When an O atom (neighbours In at 2.06 Å (which has 6 O), In at 2.14 Å (5 O), In at 2.16 Å (6 O), In at 2.42 Å (6 O)) in low-density amorphous InGaZnO4 (5.53 g/cm³) (pristine, quenched model 4) is calculated with LAK ΔSCF on r2SCAN geometries (remark: not checked against measurements; a learned potential made the glass), the core-electron binding energy shift ΔCEBE of O 1s from the O mean in the defect-free film is -0.33 eV.